Computed values

Formula & Space group & Case & Theory & Remark & Energy of substitution [eV] \\
\hline
Ti3ZnAl & C2/c & Hg substituting for Al, 1 in 6 & MACE-MPA-0 (machine-learned potential) & - & 0.8 \\
AlIn$_7$P$_2$As$_6$ & Pmm2 & P-site Sb (next to 4 In), substituted fraction x = 1/4 & PET-MAD-S 1.6+D3(BJ) (machine-learned potential) & - & 0.6 \\
MoTa$_7$ & P-1 & Ta-site Hf (next to 4 Mo and 4 Ta), substituted fraction x = 1/28 & DFT-HSE06 & - & 0.4 \\
M-type lutetium orthotantalate & C2/c & Ta-site Te, substituted fraction x = 1/4 & N12 & doubtful: it includes the strain energy of another functional's geometry & 7.2 \\
Cd$_3$Pb$_4$SeTe$_6$ & P-1 & Cd-site Na (site 2 of 2), substituted fraction x = 1/6 & DFT-r2SCAN & - & -0.7 \\
SnGe$_6$Si & I-4 & Ge-site As (site 2 of 3), substituted fraction x = 1/24 & DFT-r2SCAN & doubtful & 0.4 \\
Co$_3$N (tricobalt nitride) & P6$_3$22 & N-site F, substituted fraction x = 1/6 & WC & doubtful: it includes the strain energy of another functional's geometry & 1.6 \\
GeSb$_2$Se$_2$Te$_2$ & Cm & Te-site Bi (next to 3 Ge and 3 Sb), substituted fraction x = 1/12 & GAM & doubtful: it includes the strain energy of another functional's geometry & 0.8 \\